compound & space group & case & theory & remark & result \\
\hline
decomposition of adsorbed CH$_{3}$C(O)$_{2}$CC(O)O to adsorbed CH$_{3}$C(O)O and adsorbed CC(O)O on the Rh(100) surface & - & - & rev-vdW-DF2 & this method missed its lab check & E$_{a}$ from the adsorbed reactant 0.75 eV \\
gaseous B2Br4 & - & name: diboron tetrabromide & binary-encounter-Bethe (BEB) theory on G0W0 levels//ωB97X-D3(BJ) & not checked against measurements & total EI cross section (12 eV) 0.795 Å²; total EI cross section (15 eV) 3.99 Å²; total EI cross section (20 eV) 9.25 Å²; total EI cross section (30 eV) 15.6 Å²; total EI cross section (50 eV) 19.9 Å²; total EI cross section (70 eV) 20.2 Å² \\
single interstitial Re atom in a-Ru$_{46}$W$_{28}$N$_{26}$ & - & relaxation started from the biggest holes in the network, averaged over sites & r2SCAN & this method missed its lab check; a learned potential made the glass; an estimate, as the glass settled further at some sites; single hops understate the barrier to diffusion & E$_{sol}$(TS) of the lowest-barrier hop, ref. bulk Re 2.48 eV \\
hydroxylated wurtzite ZnO(0001) surface with 5.6 OH per nm² in bridge sites & - & surface O atom (bonded to H and 2 Zn; 0.1 Å above the adsorbate-free surface's top heavy atom; one of 2 alike) beside the adsorbed product of the step O-H* + Hf(NMe2)4 → O-Hf(NMe2)3* + HNMe2, coverage 0.92 × 10¹⁴ cm⁻² & PBEsol ΔSCF on r2SCAN+rVV10 geometries & its lab check passed, but had no case like this; the slab has an unscreened polarization field; the slab's own field lowers the top's lines by roughly 0.2 eV against the substrate's; the product may have lower forms & O 1s core-level binding energy (CLBE, from the surface's pre-adsorption vacuum level, aligned to one measured peak) 534.15 eV; O 1s chemical shift referenced to the substrate's own O 1s line 0.63 eV \\
TiTaN2 & I41/amd & Zn migration by the vacancy mechanism, an ordered alloy, on N's site, paired with a vacancy of N & r2SCAN & this method missed its lab check & Q at fixed vacancy concentration 2.34 eV \\
amorphous In-Zn-O with In:Zn = 1:1 & - & O atom (bonded to 1 In and 3 Zn; 2.72 Å from the defect) at an O vacancy holding one H (charge +1; as H on metal; the missing O was bonded to 3 In; nearest metals In at 1.9 Å, In at 2.3 Å, In at 2.6 Å, Zn at 3.3 Å and Zn at 3.3 Å) & r2SCAN & such values missed their lab check; a learned potential made the glass; includes a lasting rearrangement of the glass & ¹⁷O NMR quadrupolar coupling parameter C_Q 1.18 MHz; EFG tensor asymmetry 0.66 \\
tin-doped BAs (F-43m) with a dopant concentration of 5.7×10²⁰ atoms/cm³ (1.56% of the boron replaced) & - & neutral dopants on a regular lattice, r2SCAN cell of the dopant-free crystal, SOC off & TASK on r2SCAN geometries & the same calculation in HSE06 missed its lab check & theoretical electron-induced band gap change in the pristine host (jellium model, equal carrier density) -0.010 eV; optical effective mass of the undoped host with the same number of electrons added in a jellium background 0.312 m_e; bare free-carrier plasmon energy of the impurity-free host with the same number of added electrons in jellium 1.59 eV \\
monoclinic ZrO2 & P21/c & Ca on Zr's site next to Ta on Zr's site, in its lowest form at each charge & r2SCAN & its two charges lie on unlike sites or axes; one charge would lose its carrier to a band; not checked against measurements & E(-/2-) - E$_{VBM}$ 4.21 eV; ∂(ε(-1/-2) − E$_{VBM}$)/∂P 13 meV/GPa; shift per unit pressure of the (-1/-2) trap depth measured from the conduction band edge, E$_{C}$ − E$_{T}$ -12 meV/GPa \\